DFT results

A neutral oxygen monovacancy in germania (GeO2) (P43212, no. 96) (24-atom cell, O-rich) was studied in GGA-PBE, where its formation energy equals 2.86 eV.

A neutral yttrium monovacancy in M'-yttrium tantalate (P2/c, no. 13) (24-atom cell, from the pure elements) was studied in SevenNet-l3i5 (machine-learned potential), where its formation energy equals 12.95 eV.

Neutral interstitial ruthenium in Al2Ru (P4/mmm, no. 123) (24-atom cell, Ru-rich) was studied in GGA-PBEsol, where its formation energy equals -0.75 eV.

A neutral interstitial oxygen atom in hexagonal lithium antimonide (24-atom cell, Sb-rich) was studied in r²SCAN (remark: doubtful: it includes the strain energy of another functional's geometry), where its formation energy equals -2.29 eV.

Within rev-vdW-DF2, a neutral selenium-on-palladium antisite defect in PdSeS (Pca21, no. 29) (24-atom cell, from the pure elements) is found to have a formation energy of 1.67 eV.

A neutral carbon-on-silicon antisite defect in Zr2CSi (Pmc21, no. 26) (32-atom cell, from the pure elements) was studied in r²SCAN, where its formation energy equals 0.62 eV.

Within r²SCAN, a neutral tellurium monovacancy in Cs3TeF (Pm-3m, no. 221) (35-atom cell, from the pure elements) is found to have a formation energy of 4.50 eV.

A neutral magnesium monovacancy (site 2 of 4) in Mg4CdS5 (Cm, no. 8) (30-atom cell, from the pure elements) was studied in LDA (remark: doubtful: it includes the strain energy of another functional's geometry), where its formation energy equals 6.42 eV.

A neutral nitrogen monovacancy (next to 1 Hf and 5 Ti) in Ti3Hf2N5 (I4/mmm, no. 139) (50-atom cell, from the pure elements) was studied in r²SCAN+D3(BJ)-ATM (remark: doubtful: it includes the strain energy of another functional's geometry), where its formation energy equals 3.14 eV.

A neutral niobium monovacancy in ilmenite sodium niobate (40-atom cell, from the pure elements) was studied in GGA-PBEsol, where its formation energy equals 17.51 eV.

Within r²SCAN, a neutral barium monovacancy in Ba3N (P-31m, no. 162) (24-atom cell, Ba-rich) is found to have a formation energy of 0.89 eV.

A neutral hafnium-on-zirconium antisite defect (site 1 of 2) in Zr3HfO8 (Pmm2, no. 25) (24-atom cell, from the pure elements) was studied in MACE-MPA-0+D3(BJ) (machine-learned potential), where its formation energy equals -0.62 eV.

A neutral germanium monovacancy (site 3 of 7) in Ge7Si3 (Cm, no. 8) (30-atom cell, Ge-rich) was studied in LDA (remark: doubtful: it includes the strain energy of another functional's geometry), where its formation energy equals 3.45 eV.

Within GGA-PBEsol, a neutral arsenic monovacancy in Ga3AsN2 (Cmc21, no. 36) (36-atom cell, from the pure elements) is found to have a formation energy of 3.04 eV.

Within PET-OMat-S (machine-learned potential), neutral interstitial silicon in tr6-calcium disilicide (24-atom cell, Ca-rich) is found to have a formation energy of 2.51 eV.

Within rVV10, a neutral Se vacancy in orthorhombic PdSe2 (Pbca) (24-atom cell, Se-rich) is found to have a formation energy of 1.12 eV.